Computed values

compound & symmetry & functional & result \\
\hline
La5Ni2Al3 & No. 63 & r2SCAN & spread of the superconducting gap over the Fermi surface in r2SCAN 17 %; coherence length without defects in r2SCAN 31 nm; London penetration depth without defects in r2SCAN 138 nm; product of λ and the phonons' mean square energy in r2SCAN 146 meV²; logarithmic mean energy of the phonons that couple in r2SCAN 9.4 meV \\
Li2ScTiB6 & No. 156 & r2SCAN & spread of the superconducting gap over the Fermi surface in r2SCAN 381 %; coherence length without defects in r2SCAN 1509 nm; London penetration depth without defects in r2SCAN 68 nm; product of λ and the phonons' mean square energy in r2SCAN 1345 meV²; logarithmic mean energy of the phonons that couple 52.0 meV \\
Sc4TiTaMo4C10 & R3m & r2SCAN & spread of the superconducting gap over the Fermi surface in r2SCAN 52 %; coherence length without defects in r2SCAN 3 nm; London penetration depth without defects in r2SCAN 102 nm; product of λ and the phonons' mean square energy in r2SCAN 2369 meV²; logarithmic mean energy of the phonons that couple in r2SCAN 24.2 meV; depairing current density without defects 303 MA/cm² \\
Ti2NbCN2 & No. 164 & r2SCAN & spread of the superconducting gap over the Fermi surface in r2SCAN 113 %; coherence length without defects in r2SCAN 45 nm; London penetration depth without defects in r2SCAN 98 nm; product of λ and the phonons' mean square energy in r2SCAN 942 meV²; logarithmic mean energy of the phonons that couple in r2SCAN 30.3 meV \\
ZrNb2C3 & No. 12 & r2SCAN & spread of the superconducting gap over the Fermi surface in r2SCAN 23 %; coherence length without defects in r2SCAN 60 nm; London penetration depth without defects in r2SCAN 49 nm; product of λ and the phonons' mean square energy in r2SCAN 1256 meV²; logarithmic mean energy of the phonons that couple in r2SCAN 28.6 meV \\
WMo3Re4 & C2 & r2SCAN & spread of the superconducting gap over the Fermi surface in r2SCAN 25 %; coherence length without defects in r2SCAN 9 nm; London penetration depth without defects in r2SCAN 65 nm; product of λ and the phonons' mean square energy in r2SCAN 405 meV²; logarithmic mean energy of the phonons that couple 13.3 meV \\